Ti4TlAlC2 (P-6m2, no. 187)
functional: DFT (r2SCAN)
magnetic moment: 0.0 μB/atom

AuCu3-type PrSn3(111) surface
functional: r2SCAN+rVV10
electron work function: 3.9 eV

AgAuSe (Cmcm)
functional: DFT (r2SCAN)
magnetic moment: 0.0 μB/atom

Ti4NiC2(130) surface (Cmcm, no. 63)
functional: DFT (r2SCAN)
hydrogen adsorption energy calculated with the r²SCAN functional: -1.256 eV

NpGaGe2 (P4/mmm, no. 123)
functional: DFT (r2SCAN)
largest atom-resolved magnetic moment: 3.40 μ_B
magnetic polarization J: 0.00 T
spin polarization ratio at the Fermi energy (absolute value): 0.00 %
energy change from FM to the most stable non-FM ordering: -129 meV per magnetic atom

PbIF (P4/nmm), scheme: MBD-FI, parts: layers
functional: HSE06+MBD-FI (on r2SCAN+rVV10's structures)
HSE06+MBD-FI exfoliation energy: 10.3 meV/Å²

1T-GeTe2 (P-3m1, no. 164)
functional: r2SCAN+rVV10
volume: 28 A^3/atom

CaZr3N4 (Pm-3m)
functional: DFT (r2SCAN)
enthalpy of formation: -1.8 eV/atom

AlGePo (P-3m1, no. 164)
functional: r2SCAN+rVV10
ρ: 5.47 g/cm^3
energy above the convex hull of competing phases: 15 meV per atom
cohesive energy E_c: 3.57 eV/atom

DyY2Ni (Pnma, no. 62)
functional: DFT (r2SCAN)
enthalpy of formation: -0.2 eV/atom

NaLaOsH6 (F-43m, no. 216)
functional: evGW0
theoretical band gap E_g: 4.6 eV

La2Mn6Rh7SbO24 (P-1, no. 2)
functional: hybrid DFT (HSE06)
enthalpy of formation: -1.6 eV/atom